DFT results

[r2SCAN with HSE06 band edges] Rb2Cu2TiS4 [P42/mcm], Cu vacancy: number of unpaired electrons per defect of charge 0 = 1, number of unpaired electrons per defect of charge -1 = 0.00
[r2SCAN with HSE06 band edges] cubic pyrochlore Y2Ge2O7, O_i defect: number of unpaired electrons per defect of charge +2 = 2, number of unpaired electrons per defect of charge +1 = 1, number of unpaired electrons per defect of charge 0 = 0.00, number of unpaired electrons per defect of charge -1 = 1, number of unpaired electrons per defect of charge -2 = 0.00
[r2SCAN with HSE06 band edges] trigonal In2 O9 Sc4 [P-3c1], Sc_i defect (remark: further charges may be stable): number of unpaired electrons per defect of charge +3 = 0.00, number of unpaired electrons per defect of charge +2 = 1, number of unpaired electrons per defect of charge +1 = 0.00
[r2SCAN with HSE06 band edges] LiCuCO3 [P21/c], Zn on Cu's site: number of unpaired electrons per defect of charge +1 = 0.00, number of unpaired electrons per defect of charge 0 = 1, number of unpaired electrons per defect of charge -1 = 0.00
[r2SCAN with HSE06 band edges] BeSiAsP [Cc], Ni on Be's site: number of unpaired electrons per defect of charge +1 = 3, number of unpaired electrons per defect of charge 0 = 2, number of unpaired electrons per defect of charge -1 = 1
[r2SCAN with HSE06 band edges] LiGeSe2 [P-1], Sb on Se's site, site 2i at 0.29 0.78 0.4 (remark: further charges may be stable): number of unpaired electrons per defect of charge 0 = 1, number of unpaired electrons per defect of charge -1 = 0.00
[r2SCAN+rVV10 with HSE06 band edges] sphalerite-type CdTe, Sb_Te defect (remark: further charges may be stable): number of unpaired electrons per defect of charge 0 = 1, number of unpaired electrons per defect of charge -1 = 0.00
[r2SCAN with HSE06 band edges] tetragonal Hf1 O4 Ti1 [I41/a], Al_Ti defect: number of unpaired electrons per defect of charge +1 = 0.00, number of unpaired electrons per defect of charge 0 = 1, number of unpaired electrons per defect of charge -1 = 0.00
[r2SCAN with HSE06 band edges] SrHfSi3O9 [P-6c2], La on Sr's site: number of unpaired electrons per defect of charge +1 = 0.00, number of unpaired electrons per defect of charge 0 = 1
[r2SCAN+rVV10 with HSE06 band edges] tetragonal Al1 Cu2 In1 Te4 [I-4], V_Al defect: number of unpaired electrons per defect of charge 0 = 1, number of unpaired electrons per defect of charge -1 = 0.00, number of unpaired electrons per defect of charge -2 = 1, number of unpaired electrons per defect of charge -3 = 0.00
[r2SCAN with HSE06 band edges] w-BN [P63mc], N on B's site: number of unpaired electrons per defect of charge +2 = 0.00, number of unpaired electrons per defect of charge +1 = 1, number of unpaired electrons per defect of charge 0 = 0.00, number of unpaired electrons per defect of charge -1 = 1, number of unpaired electrons per defect of charge -2 = 0.00
[r2SCAN with HSE06 band edges] triclinic K1 Li4 Nb1 O5 [P-1], O_i defect: number of unpaired electrons per defect of charge +2 = 0.00, number of unpaired electrons per defect of charge +1 = 1, number of unpaired electrons per defect of charge 0 = 0.00, number of unpaired electrons per defect of charge -1 = 1, number of unpaired electrons per defect of charge -2 = 0.00